First-principles data

Formula & Symmetry & System & Functional & Remark & Result \\
\hline
monoclinic HfO2 & P21/c & Si on Hf's site next to Sr on Hf's site & PBE0 & - & pairing energy for Si$_\text{Hf}$ (q = 0) + Sr$_\text{Hf}$ (q = -2) ⇌ (Si$_\text{Hf}$–Sr$_\text{Hf}$) (q = -2) (> 0 is attractive) 0.99 eV \\
alpha-quartz SiO$_2$ & P3$_2$21 & hafnium substitutional on silicon adjacent to a silicon vacancy defect & DFT-HSE06 & the host may rearrange around Hf_Si–v_Si(-1); Hf_Si–v_Si can rearrange into a lower defect & pairing energy for E$_F$ = E$_v$ + E$_g$/2 (> 0 is attractive) 3.84 eV \\